1. Zr2V3W in R-3m: HSE C33 286.7 GPa, C44 17.93 GPa, polycrystalline Poisson's ratio ν (Hill average) 0.412
2. rhombohedral In6GaAs7 in R3m: GGA-PBEsol C33 106.6 GPa, C44 24.28 GPa, polycrystalline Poisson's ratio ν (Hill average) 0.293, H_V (empirical estimate) 4.110 GPa
3. tetragonal SrRhPdP2 in I-4m2: GGA-PBEsol C33 215.6 GPa, C44 74.07 GPa, polycrystalline Poisson's ratio ν (Hill average) 0.381, longitudinal acoustic velocity (polycrystalline average) 4.803 km s⁻¹, S-wave velocity of the polycrystalline material 2.104 km s⁻¹, elastic Debye temperature θ_D 277.3 K
4. tetragonal Mo5B2As in I4/mcm: GGA-PBEsol C33 340.6 GPa, C44 143.4 GPa, ω_max(Γ) of the simulation cell 591.2 cm^-1, polycrystalline Poisson's ratio ν (Hill average) 0.319, longitudinal acoustic velocity (polycrystalline average) 6.759 km s⁻¹, S-wave velocity of the polycrystalline material 3.487 km s⁻¹
5. rhombohedral NiAgCu2 in R3m: GGA-PBEsol C33 262.8 GPa, C44 42.26 GPa, polycrystalline Poisson's ratio ν (Hill average) 0.356, longitudinal acoustic velocity (polycrystalline average) 4.879 km s⁻¹, S-wave velocity of the polycrystalline material 2.305 km s⁻¹, elastic Debye temperature θ_D 332.5 K
6. rhombohedral CaYPS in R3m: HSE C33 122.5 GPa, C44 52.75 GPa, polycrystalline Poisson's ratio ν (Hill average) 0.214, longitudinal acoustic velocity (polycrystalline average) 6.294 km s⁻¹, S-wave velocity of the polycrystalline material 3.797 km s⁻¹, elastic Debye temperature θ_D 437.8 K
7. hexagonal Ba2CuZn in P6_3/mmc: GGA-PBEsol C33 17.78 GPa, C44 4.73 GPa, polycrystalline Poisson's ratio ν (Hill average) 0.321, longitudinal acoustic velocity (polycrystalline average) 2.290 km s⁻¹, S-wave velocity of the polycrystalline material 1.176 km s⁻¹, elastic Debye temperature θ_D 119.5 K
8. tetragonal MgAg2SiS4 in I-42m: GGA-PBEsol C33 83.93 GPa, C44 23.44 GPa, polycrystalline Poisson's ratio ν (Hill average) 0.379, longitudinal acoustic velocity (polycrystalline average) 4.849 km s⁻¹, S-wave velocity of the polycrystalline material 2.142 km s⁻¹, elastic Debye temperature θ_D 260.5 K
9. tetragonal K2NaSbO4 in I-4: GGA-PBEsol C33 23.68 GPa, C44 12.61 GPa, polycrystalline Poisson's ratio ν (Hill average) 0.373, longitudinal acoustic velocity (polycrystalline average) 3.405 km s⁻¹, S-wave velocity of the polycrystalline material 1.534 km s⁻¹, elastic Debye temperature θ_D 195.5 K
10. YNi2Ge in P63/mmc: GGA-PBEsol C33 98.67 GPa, C44 42.18 GPa, polycrystalline Poisson's ratio ν (Hill average) 0.290, longitudinal acoustic velocity (polycrystalline average) 4.842 km s⁻¹, S-wave velocity of the polycrystalline material 2.635 km s⁻¹, elastic Debye temperature θ_D 348.8 K
11. SbH4I in P4/nmm: r2SCAN+D3(BJ) C33 25.48 GPa, C44 12.44 GPa, polycrystalline Poisson's ratio ν (Hill average) 0.280
12. trigonal Ti2W5C3N4 in P3m1: GGA-PBEsol C33 790.7 GPa, C44 195.4 GPa, polycrystalline Poisson's ratio ν (Hill average) 0.240
13. tetragonal Y2AgSn in P4/mmm: GGA-PBEsol C33 86.43 GPa, C44 41.18 GPa, polycrystalline Poisson's ratio ν (Hill average) 0.344
14. tetragonal PtNiSi in P4/nmm: GGA-PBEsol C33 404.9 GPa, C44 68.84 GPa, polycrystalline Poisson's ratio ν (Hill average) 0.356, longitudinal acoustic velocity (polycrystalline average) 5.184 km s⁻¹, S-wave velocity of the polycrystalline material 2.448 km s⁻¹, elastic Debye temperature θ_D 353.1 K
15. tetragonal Ta5Mo4Co in P4/mmm: GGA-PBEsol C33 403.5 GPa, C44 60.23 GPa, polycrystalline Poisson's ratio ν (Hill average) 0.348, longitudinal acoustic velocity (polycrystalline average) 5.012 km s⁻¹, S-wave velocity of the polycrystalline material 2.420 km s⁻¹, elastic Debye temperature θ_D 322.4 K
16. tetragonal Ba2AuO4 in I4/mmm: GGA-PBEsol C33 215.5 GPa, C44 38.40 GPa, polycrystalline Poisson's ratio ν (Hill average) 0.304, longitudinal acoustic velocity (polycrystalline average) 4.714 km s⁻¹, S-wave velocity of the polycrystalline material 2.502 km s⁻¹, elastic Debye temperature θ_D 330.4 K